Simulation summary

DFT-r2SCAN run on BaAl3 in No. 51 finished: EFG tensor eigenvalue Vzz for Ba = 2.59 ×10²¹ V/m², EFG asymmetry (Ba) = 0.41, magnitude of e²qQ/h at the Ba site = 14.8 MHz, highest zero-field quadrupole resonance frequency of the Ba nuclei = 7.60 MHz
r2SCAN+rVV10 run on Na2Pb3PuSe6 in C2/m finished: occupation n_4p per Se atom = 4.6, centre of gravity of the occupied Se 4p states with respect to the top of the valence band = -1.98 eV